Computed values

crystal, space group, theory, result
ZrTa2C2, R-3m, r²SCAN, volume 14 Å^3/atom
LaMgCu₂, "P6₃/mmc, #194", r²SCAN, bulk modulus 59 GPa